## amorphous InGaZnO₄ quenched at 270 K/ps, Zn atom (bonded to 4 O; 3.62 Å from the defect) at an O vacancy holding one H (charge +1; as H on metal; the missing O was bonded to 2 In and 2 Ga; nearest metals Ga at 1.9 Å, In at 2.2 Å, Ga at 2.6 Å, In at 2.8 Å and In at 3.5 Å)
LAK on r2SCAN geometries results
remark: such values missed their lab check; a learned potential made the glass
⁶⁷Zn quadrupolar coupling constant C_Q: 14.3 MHz

## amorphous In-Ga-Zn oxide (In:Ga:Zn = 2:1:1), Zn atom (neighbours O at 1.89, 1.90, 1.95 and 1.98 Å; nearest metal Zn at 2.70 Å; 2.35 Å from the defect) at an O vacancy (charge +2; the missing O was bonded to 2 In and 1 Zn; nearest metals In at 2.2 Å, Zn at 2.4 Å, In at 2.4 Å, In at 3.1 Å and Zn at 3.2 Å)
LAK on r2SCAN geometries results
remark: such values missed their lab check; a learned potential made the glass
⁶⁷Zn quadrupolar coupling constant C_Q: -18.5 MHz
asymmetry η_Q of the quadrupole coupling tensor: 0.72

## amorphous In-Zn-O with In:Zn = 1:5, Zn atom (bonded to 4 O at 1.92 to 2.01 Å), quenched sample no. 1, free of defects
DFT (r2SCAN) results
remark: such values missed their lab check; a learned potential made the glass
⁶⁷Zn quadrupolar coupling constant C_Q: 31.0 MHz
asymmetry η_Q of the quadrupole coupling tensor: 0.43

## amorphous In-Zn-O with In:Zn = 1:2, Zn atom (bonded to 5 O; 3.81 Å from the defect) at an O vacancy (charge +2; the missing O was bonded to 3 In and 2 Zn; nearest metals Zn at 2.2 Å, In at 2.4 Å, In at 2.4 Å, Zn at 2.4 Å and In at 2.6 Å)
LAK on r2SCAN geometries results
remark: such values missed their lab check; a learned potential made the glass; the sign means little, as η is near 1
⁶⁷Zn quadrupolar coupling constant C_Q: -30.6 MHz

## amorphous In-Ga-Zn oxide (In:Ga:Zn = 5:1:6), Zn atom (bonded to 4 O at 1.92 to 2.00 Å), defect-free, quenched sample 3
HSE06 on r2SCAN geometries results
remark: such values missed their lab check; a learned potential made the glass
⁶⁷Zn quadrupolar coupling constant C_Q: 11.1 MHz

## non-crystalline In–Ga–Zn oxide with [In]:[Ga]:[Zn] = 1:1:4, Zn atom (bonded to 4 O at 1.91 to 2.01 Å), quenched sample no. 2, free of defects
r2SCAN with semicore states results
remark: such values missed their lab check; a learned potential made the glass
⁶⁷Zn quadrupolar coupling constant C_Q: 17.4 MHz

## amorphous In-Ga-Zn oxide (In:Ga:Zn = 1:2:1), Zn atom (bonded to 5 O; 3.29 Å from the defect) at an O vacancy holding two H (charge 0; as two H on metals; the missing O was bonded to 1 In, 2 Ga and 1 Zn; nearest metals Ga at 1.8 Å, Ga at 2.1 Å, In at 2.1 Å, Zn at 2.6 Å and Zn at 3.6 Å)
DFT (r2SCAN) results
remark: such values missed their lab check; a learned potential made the glass
⁶⁷Zn quadrupolar coupling constant C_Q: -17.8 MHz
asymmetry η_Q of the quadrupole coupling tensor: 0.21

## non-crystalline In–Ga–Zn oxide with [In]:[Ga]:[Zn] = 1:3:6, Zn atom (bonded to 4 O; to 5 O without the defect; 3.99 Å from the defect) at interstitial H (charge -1; as a hydroxyl; nearest metals Ga at 2.3 Å, Zn at 2.4 Å, Zn at 2.7 Å, Zn at 2.8 Å and In at 3.0 Å)
HSE06 on r2SCAN geometries results
remark: such values missed their lab check; a learned potential made the glass; metals trap two of the electrons, and in HSE06 such forms are almost never as stable as charge +1
⁶⁷Zn quadrupolar coupling constant C_Q: -18.7 MHz

## non-crystalline In–Ga–Zn oxide with [In]:[Ga]:[Zn] = 2:2:1, Zn atom (bonded to 4 O at 1.94 to 2.12 Å), quenched sample no. 2, free of defects
r2SCAN with semicore states results
remark: such values missed their lab check; a learned potential made the glass
⁶⁷Zn quadrupolar coupling constant C_Q: -18.5 MHz

## amorphous In-Zn-O with In:Zn = 1:3, Zn atom (bonded to 4 O; 2.39 Å from the defect) at interstitial H (charge +1; as a hydroxyl; nearest metals Zn at 2.4 Å, Zn at 2.4 Å, Zn at 2.4 Å, In at 2.5 Å and In at 2.7 Å)
DFT (r2SCAN) results
remark: such values missed their lab check; a learned potential made the glass; the sign means little, as η is near 1
⁶⁷Zn quadrupolar coupling constant C_Q: -22.5 MHz
asymmetry η_Q of the quadrupole coupling tensor: 0.93

## amorphous Ga-Zn-O with Ga:Zn = 1:1, Zn atom (bonded to 5 O at 1.97 to 2.24 Å), quenched sample no. 2, free of defects
HSE06 on r2SCAN geometries results
remark: such values missed their lab check; a learned potential made the glass
⁶⁷Zn quadrupolar coupling constant C_Q: 23.4 MHz

## amorphous In-Ga-Zn oxide (In:Ga:Zn = 2:1:2), Zn atom (bonded to 4 O; 3.13 Å from the defect) at an O vacancy (charge +2; the missing O was bonded to 3 In; nearest metals In at 2.2 Å, In at 2.9 Å, In at 3.0 Å, Zn at 3.1 Å and Ga at 3.6 Å)
DFT (r2SCAN) results
remark: such values missed their lab check; a learned potential made the glass
⁶⁷Zn quadrupolar coupling constant C_Q: -39.7 MHz
asymmetry η_Q of the quadrupole coupling tensor: 0.54

## non-crystalline In–Ga–Zn oxide with [In]:[Ga]:[Zn] = 4:1:1, Zn atom (bonded to 4 O at 1.91 to 2.13 Å), quenched sample no. 4, free of defects
HSE06 on r2SCAN geometries results
remark: such values missed their lab check; a learned potential made the glass
⁶⁷Zn quadrupolar coupling constant C_Q: -27.9 MHz

## amorphous In-Zn-O with In:Zn = 1:1, Zn atom (bonded to 4 O at 1.92 to 2.03 Å) (the lower in coupling of 2 such), quenched sample no. 3, free of defects
LAK on r2SCAN geometries results
remark: such values missed their lab check; a learned potential made the glass
⁶⁷Zn quadrupolar coupling constant C_Q: -12.6 MHz

## non-crystalline In–Ga–Zn oxide with [In]:[Ga]:[Zn] = 4:2:3, Zn atom (bonded to 4 O; 3.76 Å from the defect) at interstitial H (charge +1; as a hydroxyl; nearest metals Ga at 2.4 Å, In at 2.7 Å, Ga at 2.8 Å, In at 2.8 Å and In at 2.8 Å)
HSE06 on r2SCAN geometries results
remark: such values missed their lab check; a learned potential made the glass
⁶⁷Zn quadrupolar coupling constant C_Q: -22.9 MHz

## amorphous In-Ga-Zn oxide (In:Ga:Zn = 5:1:3), Zn atom (bonded to 4 O; 3.30 Å from the defect) at an O vacancy (charge +2; the missing O was bonded to 2 In and 2 Zn; nearest metals Zn at 2.3 Å, In at 2.6 Å, Zn at 2.8 Å, In at 2.8 Å and Ga at 3.1 Å)
DFT (r2SCAN) results
remark: such values missed their lab check; a learned potential made the glass; includes a lasting rearrangement of the glass
⁶⁷Zn quadrupolar coupling constant C_Q: -21.3 MHz
asymmetry η_Q of the quadrupole coupling tensor: 0.56